DFT results

Formula & Space group & System & Method & Remark & Result \\
\hline
t-Se & - & - & rSCAN & - & lowest optical phonon at the zone centre (negative if imaginary) 95.10 cm⁻¹ \\
ordered In₀.₅Ga₀.₅Sb & P3m1, No. 156 & under biaxial strain of +2% in the (0001) plane, other dimensions fixed & SevenNet-0 (machine-learned potential) & - & lowest optical phonon at the zone centre (negative if imaginary) 42.31 cm⁻¹ \\
ordered Al₀.₅In₀.₅N & R3̄m, No. 166 & at the lattice parameters of ScInN₂ & DFT (PBEsol) & - & lowest optical phonon at the zone centre (negative if imaginary) 128.8 cm⁻¹ \\
FeCo₂Ni & P4mm, No. 99 & - & SevenNet-0 (machine-learned potential) & - & lowest optical phonon at the zone centre (negative if imaginary) 120.0 cm⁻¹ \\
SrNbO3 & Pm-3m & at 20 GPa & DFT (r2SCAN) & - & lowest optical phonon at the zone centre (negative if imaginary) 138.1 cm⁻¹ \\
B₄N₃P & Pmm2, No. 25 & - & GFN1-xTB (tight binding) & - & lowest optical phonon at the zone centre (negative if imaginary) -318.8 cm⁻¹ \\
PtTe & - & freestanding sheet & rev-vdW-DF2 & - & lowest optical phonon at the zone centre (negative if imaginary) 88.86 cm⁻¹ \\
ordered Ge₀.₂₅Si₀.₇₅ & P3m1, No. 156 & (0001) in-plane biaxial strain of +1.2% & DFT (PBE) & - & lowest optical phonon at the zone centre (negative if imaginary) 87.46 cm⁻¹ \\
CsBaBr₃ & Pnma, No. 62 & - & PET-OMat-S (machine-learned potential) & - & lowest optical phonon at the zone centre (negative if imaginary) 11.81 cm⁻¹ \\
LiAsNF & R3m, No. 160 & - & SevenNet-0+D3(BJ) (machine-learned potential) & doubtful: it relaxed to a cell whose proportions differ from the given one's by over 8% & lowest optical phonon at the zone centre (negative if imaginary) 24.47 cm⁻¹ \\
Zn₂NBr & - & freestanding sheet & DFT (PBE) & - & lowest optical phonon at the zone centre (negative if imaginary) 67.89 cm⁻¹ \\
ZnTaNbO₆ & P4₂nm, No. 102 & - & PET-OMat-S (machine-learned potential) & - & lowest optical phonon at the zone centre (negative if imaginary) -51.82 cm⁻¹ \\
ordered Mg₀.₅Zn₀.₅I₂ & P2/m, No. 10 & - & PBE+D3(BJ) & - & lowest optical phonon at the zone centre (negative if imaginary) 46.04 cm⁻¹; mean electronic relative permittivity 5.127; long-wavelength refractive index (mean over directions) 2.264 \\
L10 PtZn & P4/mmm, No. 123 & under biaxial strain of +2% in the (001) plane, other dimensions fixed & DFT (PBE) & - & lowest optical phonon at the zone centre (negative if imaginary) 136.1 cm⁻¹ \\
Li3Bi & P63/mmc & +2.4% uniaxial strain along [11-20], other dimensions held & PET-OMat-S (machine-learned potential) & - & lowest optical phonon at the zone centre (negative if imaginary) 36.12 cm⁻¹ \\
CaMgFeH₆ & F4̄3m, No. 216 & (110) in-plane biaxial strain of +1.5% & DFT (PBEsol) & - & lowest optical phonon at the zone centre (negative if imaginary) 165.1 cm⁻¹ \\